Computed values

According to r2SCAN meta-GGA, the (110) surface of cubic IrRuFeGe (F-43m) (slab: large) has an E_ads(F) from r2SCAN of -0.62 eV.

According to r2SCAN meta-GGA, the (001) surface of tetragonal SnZrTe (P4/nmm) (slab: large) has an E_ads(F) from r2SCAN of -1.14 eV.